| Formula | Space group | Theory | Bulk modulus [GPa] |
|---|---|---|---|
| K3Au5Tl | Imma | r²SCAN | 43 |